Simulation summary

| formula | system | method | remark | ¹⁷O C_Q [MHz] | quadrupole asymmetry parameter η |
|---|---|---|---|---|---|
| amorphous InGaZnO4 | O atom (bonded to 1 In, 1 Ga and 1 Zn; 3.67 Å from the defect) at interstitial H (charge -1; as a hydroxyl; nearest metals Ga at 2.5 Å, Ga at 2.7 Å, In at 2.8 Å, Ga at 3.2 Å and Zn at 3.2 Å) | r²SCAN | such values missed their lab check; a learned potential made the glass; it may ionize in a larger cell; metals trap two of the electrons, and in HSE06 such forms are almost never as stable as charge +1; includes a lasting rearrangement of the glass | 5.45 | 0.14 |